Computed values

Task: estimate the r2SCAN ΔSCF on r2SCAN+rVV10 geometries result for an O atom (in CH3O3S; bonded to S, and to Mo of the surface) of reacted MeSO3H (split into CH3O3S (on Mo) and H (on O)) on half-monolayer (2×1) phase of O in triply coordinated sites on Mo(110) (surface coverage 0.89 nm⁻²) (remark: its lab check passed, but had no case like this; other products may be lower).
Answer: core-level O 1s binding energy (from the Fermi level, calibrated to one measured line) 532.46 eV

Task: estimate the r2SCAN+rVV10 result for the non-polar Pbcn phase of HfO₂ with 3.12% of the cations replaced by Sn (fully relaxed Hf₃₁SnO₆₄ supercell, one special quasi-random structure).
Answer: effective coordination number of Sn 5.9, mean bond length of Sn 2.066 Å, effective coordination number of Hf 5.9, mean bond length of Hf 2.081 Å, effective coordination number of O 2.9 and mean bond length of O 2.081 Å

Q: What does r2SCAN+rVV10 give for a single oxygen atom adsorbed on the clean α-Al₂O₃(0001) surface (coverage of 0.73 nm⁻²)?
A: The shortest bond from adsorbate O to surface Al is 1.77 Å and the shortest bond from adsorbate O to surface O is 1.53 Å.

Q: What does r²SCAN give for a Ga atom (with a share of the trapped electrons; neighbours O at 1.89, 1.90 and 1.92 Å; nearest metal Ga at 2.50 Å; 1.72 Å from the defect) at an O vacancy (charge 0; the missing O was bonded to 3 Ga; nearest metals Ga at 1.5 Å, Ga at 1.7 Å, Ga at 2.5 Å, In at 3.0 Å and Ga at 3.3 Å) in amorphous ternary oxide containing indium and gallium in a mole ratio of 1 to 1 (remark: not checked against measurements; a learned potential made the glass; with the core hole its sign may differ)?
A: The initial-state Ga 1s binding-energy shift (relative to its element's mean in the defect-free film) is 0.08 eV and the initial-state Ga 1s binding-energy shift (relative to the same atom without the defect) is 0.14 eV.

Q: What does B2GP-PLYP-D3(BJ)//ωB97X-D3(BJ) give for the gas-phase dissociation Zr(NMe2)4 → Zr(NMe2)3 + NMe2 (remark: not checked against measurements)?
A: The bond dissociation energy at 0 K is 3.88 eV.

Task: estimate the r²SCAN result for the fcc Cu(111) / Si-terminated fluorite CoSi2(111) junction (bottom-up, matched 9:4 in-plane cells, ≤ 0.5% lattice strain, aligned close-packed directions) (remark: this method missed its lab check; an idealized interface).
Answer: work of adhesion (between the lower Cu and the upper CoSi2) 2.65 J/m²

Q: What does scalar-relativistic r2SCAN give for the Na–Rh pair (neutral atoms, isolated) (Na → Rh (at rest), vs. E_lab, classical scattering on the repulsive part of V(r), lowest state found) (remark: not checked against measurements)?
A: The nuclear stopping cross section (at 122 eV) is 122 eV Å², the nuclear stopping cross section (at 367 eV) is 217 eV Å², the nuclear stopping cross section (at 1223 eV) is 359 eV Å² and the nuclear stopping cross section (at 3670 eV) is 510 eV Å².

Task: estimate the PBE0-D3(BJ)//ωB97X-D3(BJ) result for Br atom elimination from GeBrI₂ upon gas-phase electron capture to leave the GeI₂⁻ anion (remark: not checked against measurements).
Answer: thermochemical threshold energy at 0 K -0.11 eV

Task: estimate the RPBE on r2SCAN geometries result for cobalt diffusing by the vacancy mechanism in titanium (P6₃/mmc) (substituting for Ti, as a complex with a vacant Ti site).
Answer: magnetic moment of Co (in the lowest state) 0.92 μB

Task: estimate the RPBE on rescaled rev-vdW-DF2 geometries result for Nb incorporated at one Si lattice site in the surface plane of CoSi(100) with mixed Co–Si termination (remark: the same calculation in rev-vdW-DF2 missed its lab check on pure metals; the clean slab may be magnetic).
Answer: substitution energy (Nb taken from solid Nb, Si returned to solid Si) 0.99 eV

Q: What does scalar-relativistic r2SCAN give for the P–Zr pair (neutral atoms, isolated) (spin treatment: unrestricted, state: lowest found)?
A: The net number of unpaired spins (2 Å apart) is 1.

Task: estimate the a mean-field microkinetic model on rev-vdW-DF2 (worse than guessing on published processes) result for thermally activated ALD of RhSi on Si-terminated RhSi(011) (MnP-type cell with b < a < c) with Rh(C5H7O2)3 in the first half-cycle and SiH₃CH₃ in the second (doses: 10 Pa for 2 s then 100 Pa for 10 s, with 5 s purges, acac: acetylacetonate) (remark: this model missed its lab check; growth from the precursor alone may be false; the model has no sink for the precursor's carbon, so any that stays limits growth; no sign that the precursor is stable; rests on which adsorbates are assumed to crowd each other; the precursor may go on decomposing, so the real window may end far lower; the film may be impure).
Answer: highest temperature of the ALD window (scanned from 50 to 400 °C) 400 °C

Q: What does r²SCAN give for interstitial H in zinc-blende AlAs (F-43m) (charge -1, atom: Al with 1 H at 1.86 Å and 4 As at 2.44 to 2.70 Å, 1.9 Å from the defect)?
A: The Bader charge of Al (ground state) is 2.04 e and the change in the Bader charge of Al (from the perfect crystal) is 0.05 e.

Task: estimate the GGA-PBEsol result for Li/Ti co-substituted wurtzite AlN with cation-site fractions of 2.08% Li and 4.17% Ti (fully relaxed Al₄₅Ti₂LiN₄₈ supercell, one special quasi-random structure).
Answer: longitudinal sound speed along c at open circuit 10.35 km/s

Q: What does HSE give for a substitutional tantalum impurity in diamond cubic silicon (charge 0, spin 1/2, about D2d symmetry, nucleus: Si with 4 Si at 2.35 to 2.36 Å, 7.71 Å from the atom with the most spin, mean of 8 alike)?
A: The net spin on the atom (in its Voronoi cell) is 0.001 electrons.

Task: estimate the RPBE//rev-vdW-DF2 result for CHNH(ads) → CNH(ads) + H(ads) on the Ru(0001) surface (remark: not checked against measurements).
Answer: reaction energy (each species adsorbed separately) 0.03 eV

Q: What does DD-PBE0 on HSE06 geometries give for aluminum incorporated on the silicon sublattice in 4H-silicon carbide (4H polytype, charge 0, spin 1/2, on the hexagonal site of Si, about C1 symmetry, nucleus: Si with 4 C at 1.85 to 1.90 Å, 1.85 Å from the atom with the most spin, mean of 2 alike) (remark: the cell is far too small for this state; sensitive to the k-mesh)?
A: The net spin on the atom (in its Voronoi cell) is 0.001 electrons.

Task: estimate the ωB97M-V//r2SCAN+rVV10 result for the reaction [C5H7O2]* + Ru(tmm)(CO)3 → [C5H7O2]Ru(tmm)(CO)2* + CO (Ru(tmm)(CO)3 = tricarbonyl(trimethylenemethane)ruthenium) at a full inhibitor layer of acetylacetone (enol) (bound by Hacac + NH2* → C5H7O2* + NH3; 3.4 per nm²), less one molecule per cell, on a-Si₃N₄ with an areal density of 4.3 per nm² for NH₂ and 4.3 per nm² for NH (lateral cell area: 1.16 nm²) (remark: not checked against measurements; its edge-sharing tetrahedra may be unusually reactive; one patch of a glass that a learned potential made; the slab has a lower form).
Answer: reaction energy (from the separated reactants to the adsorbed products) 0.37 eV and reaction energy (from the separated reactants to the separated products) 0.58 eV

Q: What does optB88-vdW//rev-vdW-DF2 give for CH₃ adlayer on the Rh(211) surface (simulation cell of 1.07 nm² in the surface plane) (remark: the surface itself rearranges; at best metastable in rev-vdW-DF2)?
A: The mean adsorption energy per adsorbate (negative if bound) (14.1 per nm²) is -1.34 eV.

Task: estimate the r2SCAN+rVV10 result for a free-standing (011) film of 8 cation layers cut from polar orthorhombic (Pca21) HfO2 (polar axis c, with 1 × (O replaced by 2 Cl) on each face per 37 Å² cell) (remark: not checked against measurements; it may have no barrier to the lower form; only metastable).
Answer: mean cation Bader charge in cation layer 7 (counted from the polarization's positive face) 2.66 e and mean cation Bader charge in cation layer 8 (counted from the polarization's positive face) 2.60 e

Q: What does HSE give for Cl on O's site in amorphous In-Ga oxide (In:Ga = 1:5) (at an O site originally bonded to Ga at 1.89 Å, Ga at 1.93 Å, Ga at 2.06 Å, Ga at 2.28 Å, Fermi level at the conduction band minimum, against ½Cl2 and ½O2) (remark: a learned potential made the glass; not checked against measurements; one site in one model; includes a lasting rearrangement of the glass; a lower form of another sort isn't counted)?
A: The formation energy (charge +1) is 2.00 eV.

Q: What does optB88-vdW//r2SCAN+rVV10 give for pentakis(dimethylamido)tantalum adsorbed on a full inhibitor layer of bis(dimethylamino)dimethylsilane (bound by SiMe2(NMe2)2 + H* → SiC4H12N* + C2H7N; 2.1 per nm²) on a-SiO₂ with a surface OH coverage of 4.1 per nm² (lateral cell area: 1.45 nm²) (remark: not checked against measurements; one patch of a glass that a learned potential made; the slab has a lower form)?
A: The molecular adsorption energy (negative if bound) is -1.15 eV.

Q: What does HSE06 on r2SCAN geometries give for an In atom (bonded to 5 O; 3.69 Å from the defect) at interstitial H (charge +1; as a hydroxyl; nearest metals Zn at 2.3 Å, In at 2.5 Å, Zn at 2.8 Å, In at 2.9 Å and Zn at 3.1 Å) in a-InGaZnO₄ model prepared by cooling at 270 K/ps (remark: such values missed their lab check, which had only other elements; a learned potential made the glass)?
A: The quadrupole coupling C_Q of ¹¹⁵In is 200 MHz.

Q: What does r2SCAN+rVV10 give for a freestanding ZrO₂ membrane with (101) faces and 5 cation layers, derived from the tetragonal P42/nmc polymorph (indexed using lattice parameters 3.6, 3.6 and 5.2 Å, applied biaxial strain of -1.5%, nothing adsorbed) (remark: not checked against measurements; the k-mesh can miss a band edge)?
A: The ionisation energy (mean of both faces) is 7.29 eV, the electron affinity (mean of both faces) is 3.02 eV and the computed band gap (counting any surface states) is 4.28 eV.